| formula | case | functional | IP [eV] |
|---|---|---|---|
| WS2 | sheet | WC | 5.74 |
| SrBi2O4 | 2D sheet, +1.5% biaxial strain in its plane | HSE06@PBE | 5.87 |